Calculated properties

Calculations on MnZn2P2 (space group P-3m1) with r2SCAN+rVV10 yield an energy of formation of -0.30 eV/atom.

With r²SCAN, we obtain for CaCu4Sn2 (space group I4/mcm) an energy of formation of -0.22 eV/atom.

With r2SCAN+rVV10, we obtain for Lu2RuZn (space group Fm-3m) an energy of formation of -0.44 eV/atom.

Calculations on Ba(IO3)2 (space group R3) with r²SCAN yield an energy of formation of -1.04 eV/atom. As measured, Ba(IO3)2 (C2/c) has a formation enthalpy of -1027 kJ/mol (298 K).

With r²SCAN, we obtain for Tl2Pd5Se6 (space group P-3m1) an energy of formation of -0.40 eV/atom.

With r2SCAN+rVV10, we obtain for RbLi6Te (space group P4/mmm) an energy of formation of -0.26 eV/atom.

With r2SCANh, we obtain for 2H-AlN an energy of formation of -1.66 eV/atom. As measured, it has a formation enthalpy of -76.47 kcal/mol (single crystal, 298.15 K, direct nitridation calorimetry).

Calculations on α-GeTe (nonmagnetic calculation) with r2SCAN+rVV10 yield an energy of formation of -0.04 eV/atom. In the lab, GeTe (R3m) shows a formation enthalpy of -7.8 kcal/mol (298 K).

With r2SCAN+rVV10, we obtain for NaCa4LaN2 (space group R-3m) an energy of formation of -0.69 eV/atom.

Calculations on CaHgOCl2 (space group C2/m) with r2SCAN+rVV10 yield an energy of formation of -1.86 eV/atom.

With r²SCAN, we obtain for Zn6Bi (space group P-3) an energy of formation of 0.03 eV/atom.

With r²SCAN, we obtain for MnH3AsO6 (space group P6_3) an energy of formation of -1.35 eV/atom.

With r2SCAN+rVV10, we obtain for CsLiS (space group P4/nmm) an energy of formation of -1.42 eV/atom.

Calculations on CaHf2TiN4 (space group R-3m) with r²SCAN yield an energy of formation of -1.85 eV/atom.

With r2SCAN+rVV10, we obtain for Ba3I5Cl (space group Imm2) an energy of formation of -2.19 eV/atom.

Calculations on PrNi4Sn2 (space group I4/mcm) with r²SCAN yield an energy of formation of -0.38 eV/atom.